DFT results

H₂(ads) → 2 H(ads) on acac-covered Rh(211) (2.2 ligands nm⁻²) (1.78 nm² cell, acac: acetylacetonate) was studied in optB88-vdW//rev-vdW-DF2 (remark: not checked against measurements; it may split as it lands), where its ΔE_r (each adsorbed species calculated separately) equals -0.58 eV.
the reaction H2O* + O* → 2 OH* on Ir(100) was studied in rev-vdW-DF2 (remark: not checked against measurements), where its ΔE_r (each adsorbed species calculated separately) equals -0.47 eV.
Within RPBE//rev-vdW-DF2, cyclo[C(C(CH₂)(CH₃))CHCHC(CH₃)(O)CHCH](ads) → cyclo[C(C(CH)(CH₃))CHCHC(CH₃)(O)CHCH](ads) + H(ads) on Ru(101̄1) (remark: not checked against measurements) is found to have a ΔE_r (each adsorbed species calculated separately) of -0.15 eV.
the reaction Al(CH3CH(CH2)CH3)2(Me-amd)* → Al(CH3CH(CH2)CH3)2* + Me-amd* on Al/Cu-terminated θ-CuAl2(101) (Me-amd: N,N'-dimethylacetamidinate) was studied in r2SCAN+rVV10//rev-vdW-DF2 (remark: this method puts whole depositions too far uphill), where its ΔE_r (each adsorbed species calculated separately) equals 0.08 eV.